{"formula": "B2 HfPt", "sg": "Pm-3m", "xc": "DFT-LDA", "electronic DOS in a window of about ±0.2 eV centered on the Fermi energy [states/eV per atom]": 0.804, "average electron speed at the Fermi level [10⁵ m/s]": 6.209, "shear modulus (VRH average) [GPa]": 30.64, "isotropic Young's modulus in the Voigt–Reuss–Hill (VRH) scheme [GPa]": 87.62, "C11 [GPa]": 226.1, "C12 [GPa]": 198.2}